[HSE06] LaO6Ta3 (#193): theoretical lowest direct bandgap = 2.33 eV, theoretical band gap with SOC = 2.13 eV, density ρ = 9.59 g/cc, E_compound − E_competing phases = 18 meV atom⁻¹